Computed values

Crystal; Space group; Method; O p character of the valence band edge [%]
BaCdOS; Pnma; r2SCAN; 36